Calculated properties

According to harmonic transition-state theory on RPBE//rev-vdW-DF2, the reaction Rh(CH2CHCH2)(CO)2* → Rh(CH2CHCH2)(CO)* + CO* on Rh(111) precovered with 7.9 CO per nm² (1.01 nm² cell) (remark: may be too fast, as any rise to the separated fragments isn't counted) has a log10 of the reactive uptake coefficient at 300 °C, excluding site blocking by the layer of -15.8.
At the harmonic transition-state theory on rev-vdW-DF2 level, H abstraction from HCHO* forming HCO* and H* on Mo(110) functionalized with 2.3 acac per nm² (1.75 nm² cell, acac: acetylacetonate) (remark: this method missed its lab check on clean surfaces' barriers; the layer has a lower arrangement that the search missed; any barrier to entering the layer is left out) shows a log10 of the reactive uptake coefficient at 300 °C, excluding site blocking by the layer of 0.0.
At the harmonic transition-state theory on optB88-vdW//rev-vdW-DF2 level, the reaction N2H4* → 2 NH2* on Ru(0001) precovered with 2.0 CH2CHCHCH2 per nm² (1.02 nm² cell) (remark: the same calculation in rev-vdW-DF2 missed its lab check on clean surfaces' barriers; any barrier to entering the layer is left out) shows a log10 of the reactive uptake coefficient at 300 °C, excluding site blocking by the layer of 0.0.
According to harmonic transition-state theory on RPBE//rev-vdW-DF2, CH3CH2OH(ads) → CH2CH2OH(ads) + H(ads) on Me-amd-precovered (2.5 nm⁻²) Ir(111) (1.61 nm² cell, Me-amd: N,N'-dimethylacetamidinate) (remark: any barrier to entering the layer is left out) has a log10 of the reactive uptake coefficient at 300 °C, excluding site blocking by the layer of -17.2.